Compound & Case & Functional & Remark & Result \\
\hline
atomic Cl adsorbed on clean Ru(0001) & coverage of 0.99 nm⁻² & rev-vdW-DF2 & - & closest bonding distance of adsorbate Cl to surface Ru 2.47 Å \\
AlCl3 adsorbed on the clean RuO2(110) surface & molecularly adsorbed at 0.85 per nm² & r2SCAN+rVV10 & the slab's magnetism is unchecked; the slab's magnetism is probably much exaggerated & closest bonding distance of adsorbate Cl to surface Ru 2.38 Å; closest bonding distance of adsorbate Al to surface O 1.88 Å; largest Al-Cl bond length change, adsorbed minus free molecule 0.368 Å \\